Simulation summary

* wurtzite aluminum nitride, Na-on-Al substitution, charge -1, spin 1/2, about Cs symmetry, nucleus: N with 3 Al at 1.88 to 1.91 Å and 1 Na at 2.22 Å, with the most spin: r2SCAN on HSE06 geometries (remark: in a test radical the isotropic part was over 25% off the all-electron value) ¹⁴N isotropic hyperfine coupling constant 40.4 MHz, dipolar hyperfine coupling T of ¹⁴N (A∥ = A_iso + 2T) 33.5 MHz